DFT results

r2SCAN gives Al2Sn2O7 (C2/c) a CBM effective mass of 0.36 mₑ.
In experiments on CdSnP2 (I-42d), the electron mass is 0.036 m_e (chalcopyrite, 300 K). rSCAN predicts that chalcopyrite cadmium tin phosphide has a CBM effective mass of 0.07 mₑ.
LDA gives Ga4Al4Se7S (P3m1) a CBM effective mass of 0.22 mₑ.
WC predicts that H8N2ClF (F-43m) has a CBM effective mass of 0.43 mₑ.
r2SCAN gives Li8SnSiO8 (Amm2) a CBM effective mass of 0.69 mₑ.
As measured, Nb2O5 (α) has an electron mass of 4 m_e (oxygen-deficient, n-type, Seebeck effect). PBEsol gives niobium(V) oxide (C2/m) (+2.25% shear strain between [100] and [010]) a CBM effective mass of 0.71 mₑ.
TASK gives SrCaPd2O6 (Amm2) (-1.6% uniaxial strain along [010]) (remark: doubtful) a CBM effective mass of 1.53 mₑ.
vdW-DF-cx gives C8H12N4 (P-1) (+2.4% uniaxial strain along [001], other dimensions held) (remark: doubtful) a CBM effective mass of 5.46 mₑ.